Calculated properties

According to ωB97M-V//ωB97X-D3(BJ), the gas-phase dissociation ScCl2(OtBu)⁻ → ScCl2 + OtBu⁻ (remark: not checked against measurements; unsure, as CCSD(T) disagrees) has a dissociation energy at 0 K of 4.59 eV.